Simulation summary

(210) surface of the antipolar Pbca polymorph of Hf<sub>0.5</sub>Zr<sub>0.5</sub>O<sub>2</sub>, a as the long axis, water chemical potential -1.0 eV referenced to the free H2O molecule's energy at 0 K, most stable termination found by r2SCAN+rVV10 (remark: not checked against measurements) → surface water coverage 8.2 H2O per nm²